Computed values

Compound & Space group & System & Functional & Remark & Surface energy σ [J/m^2] \\
\hline
rhombohedral Mn5Co2 (01-15) surface & R-3m & - & r2SCAN & - & 2.00 \\
hexagonal HfNiAl (0001) surface & P-62m & NSP calculation & r2SCAN & - & 2.29 \\
tetragonal calcium diazenide (110) surface & I4/mmm & - & r2SCAN & - & 0.47 \\
hexagonal scandium monotelluride (10-10) surface & P63/mmc & - & r2SCAN & - & 0.56 \\
tetragonal Sr4Sb2O (102) surface & I4/mmm & - & r2SCAN+rVV10 & - & 0.52 \\
cubic Zn3MnSe4 (210) surface & P-43m & - & r2SCAN & - & 0.69 \\
orthorhombic HfZrC (011) surface & Imma & - & PBEsol & - & 2.44 \\
monoclinic ScGeTe4 (001) surface & C2/m & - & r2SCAN & - & 0.06 \\
orthorhombic LiCaSb (102) surface & Pnma & - & r2SCAN+rVV10 & - & 0.84 \\
cadmium telluride (211) surface & - & - & r2SCAN+rVV10 & - & 0.50 \\
hexagonal TaCu2 (10-12) surface & P6/mmm & - & r2SCAN & - & 2.41 \\
hexagonal MgNi6As4 (20-21) surface & P-6m2 & NSP calculation & r2SCAN & - & 0.88 \\
monoclinic Rb3Hg4Bi2 (111) surface & C2/m & - & r2SCAN+rVV10 & - & 0.41 \\
hexagonal KNbS2 (0001) surface & P63/mmc & - & r2SCAN+rVV10 & may be polar & 1.33 \\
triclinic C11H15BF2 (110) surface & P-1 & - & r2SCAN+rVV10 & - & 0.16 \\
hexagonal Mn3Pt (10-10) surface & P63/mmc & - & r2SCAN & - & 1.73 \\